Calculated properties

Task: estimate the HSE result for interstitial C in monoclinic ZrO2 (P21/c) (charge -1, spin 1/2, about C1 symmetry, nucleus: O with 3 Zr at 2.04 to 2.16 Å, 2.67 Å from the atom with the most spin) (remark: this charge is never the stable one).
Answer: p-projected spin magnetization within the atom's PAW sphere 0.024 electrons

Q: What does RPBE//r²SCAN+rVV10 give for initially unpassivated copper (111) surface with oxygen adsorbed to an areal density of 6.1 atoms/nm² (0.66 nm² cell) (remark: r2SCAN+rVV10 missed its lab check on level shifts)?
A: The work function Φ is 6.08 eV and the modification-induced work function change, ΔΦ is 1.41 eV.

Task: estimate the B2GP-PLYP-D3(BJ)//ωB97X-D3(BJ) result for the gas-phase dissociative electron attachment e⁻ + SnCl(NMe2)2 → SnCl(NMe2) + NMe2⁻ (remark: not checked against measurements).
Answer: thermodynamic threshold (T = 0 K) 0.19 eV

Q: What does HSE give for a single N-for-O substitution in an amorphous oxide with cation composition In:Ga:Zn = 2:1:2 (at an O site originally bonded to Zn at 1.96 Å, In at 2.10 Å, In at 2.18 Å, In at 2.33 Å, Fermi level at the conduction band minimum, against ½N2 and ½O2) (remark: a learned potential made the glass; not checked against measurements, and a related check on crystals missed; one site in one model; may include the glass's own relaxation)?
A: The energy required to form the defect in charge state -1 is 4.23 eV.

Q: What does vdW-DF2 give for HexSH adsorbed on Ru(0001), with a full layer of H in fcc hollows (coverage 0.99 per nm², intact) (remark: not checked against measurements)?
A: The adsorption energy (negative if bound) is -0.68 eV.

Task: estimate the rev-vdW-DF2 result for SiClF3 adsorbed on Si-terminated ZrSi2(021) (axes c < a < b).
Answer: F–Si bond distance in the adsorbate 1.58 Å and Si–Cl bond distance in the adsorbate 2.02 Å

Task: estimate the r²SCAN + transition-state theory result for H interstitial in low-density amorphous InGaZnO4 (5.24 g/cm³) (168-atom sample no. 6) (remark: a learned potential made the glass; the activation energy is too high, to judge by measurements).
Answer: E_a from an Arrhenius fit of the defect diffusivity over 100–400 °C, charge state +1 1.48 eV and log10 of the diffusion pre-exponential factor D_0 in cm²/s, charge state +1, 100 to 400 °C -1.3

Q: What does LAK + Landauer transport give for the Σ5 (210)[001] symmetric tilt GB in CsCl-type RuAl with Al on Ru sites (2.51 solute atoms per nm²) (remark: the same calculation in r2SCAN missed its lab check on pure metals' clean boundaries; may not be converged)?
A: The segregation-induced change in GB specific resistance is 0.72 fΩ m², the RA product is 2.67 fΩ m², the mean electron reflection probability is 78.0 % and the ballistic Landauer conductance per unit area is 0.2924 ×10¹⁵ S/m².

Q: What does DD-PBE0 on HSE06 geometries give for Al on Si's site next to interstitial Fe in diamond cubic Si (Fd-3m) (charge 0, spin 3/2, about Cs symmetry, nucleus: Si with 4 Si at 2.35 to 2.39 Å and 1 Fe at 2.80 Å, 2.8 Å from the atom with the most spin)?
A: The Voronoi atomic spin population ρ is -0.012 electrons.

Task: estimate the LAK on r²SCAN geometries result for an O atom (bonded to 3 In and 1 Zn at 1.96 to 2.31 Å) in amorphous phase of In-Ga-Zn-O with 3:1:2 cation stoichiometry (defect-free, quenched sample 6) (remark: such values missed their lab check; a learned potential made the glass).
Answer: ¹⁷O quadrupole coupling C_Q (eQV_zz/h) 2.21 MHz

Task: estimate the ωB97M-V//r²SCAN+rVV10 with a CCSD(T) cluster correction result for the reaction BCl3 → BCl2* + Cl* (opening one of the surface's Si-O bonds) on dried amorphous SiO2, with strained, exposed Si and 1.4 free OH per nm² (1.45 nm² cell) (remark: r2SCAN+rVV10 missed its lab check on barriers; one patch of a glass that a learned potential made; the slab has a lower form).
Answer: E_TS − E(separated reactants) -0.26 eV

Task: estimate the harmonic transition-state theory on optB88-vdW//rev-vdW-DF2 result for the reaction AlH2(Me-amd)* → AlH2* + Me-amd* on Al-terminated θ-CuAl2(001) (Me-amd: N,N'-dimethylacetamidinate) (remark: the same calculation in rev-vdW-DF2 missed its lab check on barriers; DFT didn't follow the whole path).
Answer: log₁₀ of the forward rate constant k_f (s⁻¹) at 200 °C 7.5, log₁₀ of the forward rate constant k_f (s⁻¹) at 300 °C 8.8, log₁₀ of the forward rate constant k_f (s⁻¹) at 400 °C 9.7, log10 of the reverse rate coefficient in s⁻¹ per surface site at 300 °C, for unit coverages of the reacting species 8.5 and log10 of the fraction of gas-phase collisions with the surface that lead to reaction at 300 °C 0.0